Relaxed structures from a DFT study of these cases:
- an O vacancy with 2 N in place of 2 O beside it near the interface of amorphous HfO2 on amorphous InGaZn4O7
- an O vacancy near the interface of amorphous HfO2 on amorphous InGaZn4O7

They can include metastable forms and reference structures, such as a clean host or a free molecule. Learned potentials proposed many of the starting structures, and made any amorphous part.

A periodic cell (Ga11Hf40In11O157Zn44), relaxed in r2SCAN:
263
Lattice="11 0 0 0 11 0 0 0 26.5684" pbc="T T T"
O 4.361 8.639 0.146
O 2.957 6.506 0.637
O 10.989 7.152 0.556
O 9.717 9.495 0.817
In 1.43 2.568 0.883
O 6.77 8.903 0.891
Zn 7.352 7.045 1.097
O 1.903 10.024 1.102
Zn 0.044 10.85 1.142
O 6.166 5.506 1.264
Zn 5.92 1.777 1.373
O 1.307 4.528 1.486
Zn 2.893 8.372 1.501
O 5.223 10.949 1.514
In 7.956 10.463 1.586
Zn 4.422 5.971 1.959
Zn 3.371 0.089 2.106
O 10.825 1.594 2.05
O 7.792 1.428 2.212
Zn 10.146 7.879 2.189
O 5.291 3.223 2.439
O 2.584 1.817 2.466
Zn 5.547 9.077 2.513
O 8.83 4.117 2.651
Zn 6.841 4.315 2.686
Ga 9.241 2.361 2.791
O 8.397 7.241 2.763
O 4.218 7.767 2.875
Zn 1.46 5.186 3.256
O 3.458 5.378 3.583
O 0.063 6.494 3.646
O 7.02 9.937 3.568
Zn 0.949 1.823 3.742
In 3.716 3.176 3.741
O 10.239 9.171 3.872
O 3.929 10.54 3.953
In 8.975 5.687 4.117
Zn 5.728 0.162 4.417
O 1.68 3.506 4.414
O 9.886 1.865 4.513
O 2.153 8.346 4.507
Zn 8.172 8.688 4.481
O 7.007 4.857 4.595
Ga 3.562 6.982 4.643
Zn 10.087 10.932 4.702
Ga 0.371 7.943 4.759
O 5.019 2.009 5.006
O 1.224 0.272 5.072
Ga 2.703 10.008 5.162
Zn 6.348 3.324 5.496
O 8.225 7.179 5.661
O 5.004 7.364 5.746
Zn 0.973 4.656 5.88
O 9.978 4.932 5.86
Zn 9.499 3.032 6.12
O 2.334 6.062 6.12
Zn 6.466 6.1 6.107
O 8.806 10.369 6.057
O 5.918 10.771 6.426
Ga 1.149 1.322 6.628
O 0.064 7.945 6.573
Zn 4.649 1.323 6.789
O 7.713 2.377 6.753
Ga 7.604 0.459 6.942
O 0.402 2.961 6.907
O 5.289 4.422 6.874
Zn 5.246 8.914 6.888
O 3.206 9.473 6.9
In 9.401 6.537 7.327
Zn 10.101 9.565 7.299
O 2.817 1.119 7.394
Zn 3.635 5.245 7.386
Zn 1.903 7.652 7.502
O 0.081 0.252 7.702
O 7.532 5.557 7.962
In 6.56 3.625 8.425
Ga 2.607 10.493 8.497
O 5.173 1.99 8.57
O 3.339 6.799 8.641
Zn 0.591 3.879 8.671
O 10.724 5.612 8.706
O 6.072 8.32 8.694
O 9.289 8.401 8.682
O 7.615 0.208 8.761
O 2.54 4.107 8.9
O 1.503 9.058 8.94
Zn 3.272 2.34 9.235
Ga 0.179 0.969 9.414
Zn 4.218 8.306 9.512
Zn 5.714 0.452 9.612
In 6.679 6.449 9.679
O 4.105 10.264 9.707
O 1.97 0.812 9.839
O 10.595 2.637 9.809
In 7.668 9.315 9.877
O 5.27 4.925 10.122
In 10.823 8.927 10.166
Zn 8.252 1.301 10.434
O 7.341 3.072 10.438
In 3.184 5.547 10.369
O 10.038 10.939 10.363
Ga 10.339 5.901 10.461
O 8.496 6.079 10.804
O 3.949 2.127 11.14
O 0.525 7.167 11.073
O 6.873 10.92 11.155
Zn 5.538 3.322 11.331
O 3.655 7.499 11.314
O 6.585 7.801 11.376
O 9.085 8.893 11.471
In 3.266 0.082 11.624
Zn 8.42 4.297 11.608
Zn 10.733 2.663 11.752
O 10.48 4.59 11.777
Zn 1.963 8.156 12.071
O 1.51 10.05 12.192
O 2.446 4.889 12.276
Zn 9.519 10.614 12.277
O 9.122 1.561 12.365
Zn 2.71 2.938 12.409
Ga 5.085 7.958 12.42
Zn 8.286 7.444 12.465
O 4.623 9.713 12.824
Zn 6.428 10.537 12.998
O 1.028 2.153 13.061
O 5.058 3.814 13.188
Zn 0.419 5.602 13.187
O 8.002 4.047 13.483
O 3.528 0.993 13.649
Ga 8.074 2.245 13.718
Zn 3.692 5.337 13.715
O 1.48 7.311 13.742
O 6.464 1.388 13.796
O 5.333 6.716 13.781
O 9.513 6.659 13.779
Zn 0.934 10.97 13.878
O 10.036 9.951 14.017
Zn 6.394 4.959 14.052
O 7.232 8.976 14.083
Zn 10.727 8.126 14.215
Hf 4.771 2.251 14.647
Zn 3.858 10.339 14.725
O 2.961 3.358 14.843
O 10.794 4.476 14.84
Hf 1.033 2.901 15.025
O 1.925 9.807 15.213
O 8.974 1.721 15.341
O 3.142 5.93 15.502
O 4.292 8.575 15.485
Hf 8.619 9.666 15.545
O 0.722 1.057 15.627
O 7.108 5.919 15.601
Hf 2.292 7.768 15.635
Hf 6.129 7.791 15.574
Hf 9.259 5.685 15.678
O 8.111 0.726 16.027
O 5.226 3.835 15.991
O 4.868 0.799 16.106
O 0.361 7.296 16.079
O 8.72 7.754 16.16
O 8.294 4.006 16.521
O 6.759 9.562 16.62
O 10.294 9.687 16.625
O 1.549 3.521 16.946
Hf 3.321 4.518 16.9
Hf 1.131 10.549 17.063
O 5.323 6.767 17.233
Hf 6.496 4.856 17.421
Hf 8.781 2.207 17.496
O 2.397 8.721 17.522
Hf 5.902 0.095 17.618
O 9.81 5.903 17.684
Hf 10.351 7.874 17.77
O 2.155 0.919 18.034
O 10.392 0.919 18.097
O 2.827 6.064 18.223
O 4.77 4.21 18.403
O 10.118 3.342 18.53
Hf 4.009 7.76 18.472
O 7.695 0.663 18.597
Hf 0.955 2.366 18.591
O 7.488 3.301 18.716
O 4.773 9.842 18.658
O 8.717 8.754 18.806
O 0.23 9.568 18.84
O 7.416 6 18.856
O 5.195 1.512 19.189
O 2.275 3.752 19.384
Hf 9.042 4.894 19.382
O 0.521 7.126 19.454
Hf 9.48 10.593 19.557
O 5.57 7.568 19.845
Hf 4.16 3.223 20.078
Hf 1.81 5.641 20.101
Hf 7.621 7.78 20.207
O 2.43 10.394 20.32
O 2.968 7.592 20.37
Hf 4.372 10.916 20.398
Hf 7.154 2.014 20.487
Hf 1.153 8.818 20.519
O 9.068 1.329 20.648
O 0.785 1.951 20.573
O 10.865 4.701 20.681
O 8.994 6.49 20.794
O 5.848 3.507 21.05
O 8.433 3.821 21.109
O 3.586 5.042 21.146
O 10.881 10.421 21.116
O 6.269 0.312 21.181
O 3.471 1.566 21.249
O 8.425 9.584 21.183
Hf 10.219 2.747 21.577
Hf 4.736 7.428 21.712
Hf 1.686 0.603 21.9
O 4.665 9.497 21.853
O 6.745 8.048 22.135
O 10.814 7.987 22.121
O 1.413 6.031 22.231
Hf 10.21 5.918 22.378
O 1.787 9.507 22.542
O 7.372 2.217 22.706
O 5.762 5.913 22.666
Hf 6.817 4.165 22.794
Hf 6.541 10.078 22.759
O 10.898 1.227 22.903
Hf 9.836 9.874 22.861
O 1.889 3.264 23.068
Hf 3.1 4.754 23.143
O 10.361 3.948 23.217
O 8.339 5.641 23.283
O 3.509 7.219 23.317
Hf 1.465 7.769 23.491
O 8.264 10.923 23.539
O 4.708 3.546 23.612
O 2.291 0.794 23.898
O 8.758 8.399 23.884
O 5.672 0.45 24.147
Hf 7.114 7.091 24.119
Hf 0.603 2.414 24.507
O 10.935 6.692 24.507
O 5.93 8.802 24.479
O 10.998 9.562 24.588
Hf 7.649 1.56 24.678
Hf 4.095 1.924 24.75
O 7.371 3.76 24.832
O 2.498 5.647 24.883
O 9.511 2.07 25.004
Zn 9.284 4.119 24.964
O 2.22 8.438 25.242
O 5.616 6.137 25.264
Hf 3.933 7.178 25.453
Hf 1.947 10.437 25.47
Hf 9.859 8.107 25.649
O 2.515 2.805 25.664
O 0.089 4.027 25.784
O 3.763 0.147 25.876
O 8.241 6.932 25.897
O 0.726 0.933 26.117
O 5.471 2.486 26.117
Hf 5.58 10.148 26.066
O 7.32 0.267 26.245
Zn 6.014 4.406 26.169
Hf 1.128 5.673 26.414
